PBEsol run on ZrCs2Br5I (space group I4mm) finished: softest optical mode frequency at q = 0 (negative if unstable) = 20.94 cm⁻¹, direction-averaged optical dielectric constant = 3.793, zero-frequency electronic refractive index (directional average) = 1.948, linear birefringence (e-ray index minus o-ray index) = 0.043
PET-OMAD-S+D3(BJ) (machine-learned potential) run on CdSb2 (space group P4_32_12) finished: softest optical mode frequency at q = 0 (negative if unstable) = 15.28 cm⁻¹
r2SCAN run on TaNi6In (space group P4/mmm) finished: softest optical mode frequency at q = 0 (negative if unstable) = 115.2 cm⁻¹
HSE06 run on Ag2Ni3Zn (space group P4/mmm) (remark: doubtful: it relaxed to a cell whose proportions differ from the given one's by over 8%) finished: softest optical mode frequency at q = 0 (negative if unstable) = 100.8 cm⁻¹
PBEsol run on Pt7Zr (space group Fm-3m) finished: softest optical mode frequency at q = 0 (negative if unstable) = 79.64 cm⁻¹, dimensionless electron–phonon coupling λ_el-ph = 0.321, conduction-electron mean free path at 300 K = 6.133 nm
HSE06 run on RuBaAs (space group P4/nmm), (001) plane strained biaxially by +2% finished: softest optical mode frequency at q = 0 (negative if unstable) = 62.04 cm⁻¹
HISS run on Ga2Li2ScCa (space group P-3m1) finished: softest optical mode frequency at q = 0 (negative if unstable) = 85.70 cm⁻¹
LDA run on hcp elemental iron, (11-20) plane strained biaxially by +1.5% finished: softest optical mode frequency at q = 0 (negative if unstable) = 242.7 cm⁻¹
r2SCAN+D3(BJ) run on TiTeSe2S2 (space group P-1), (100) plane strained biaxially by +2.4% finished: softest optical mode frequency at q = 0 (negative if unstable) = -48.31 cm⁻¹
BEEF-vdW run on Ca2SeH2 (space group P-3m1) finished: softest optical mode frequency at q = 0 (negative if unstable) = 135.8 cm⁻¹
PET-OMAD-S (machine-learned potential) run on Mo2TiSi2C5 (space group R3m), (0001) plane strained biaxially by +2% finished: softest optical mode frequency at q = 0 (negative if unstable) = 44.89 cm⁻¹
PBEsol run on Pt2KSe3 (space group R-3m) finished: softest optical mode frequency at q = 0 (negative if unstable) = 51.10 cm⁻¹, average κ_L at 300 K = 2.503 W m⁻¹ K⁻¹, phonon thermal conductivity perpendicular to the c-axis at 300 K = 3.486 W m⁻¹ K⁻¹, κ_L,c(300 K) = 0.535 W m⁻¹ K⁻¹, orientation-averaged phonon thermal conductivity at 300 K for isotopically pure material = 2.562 W m⁻¹ K⁻¹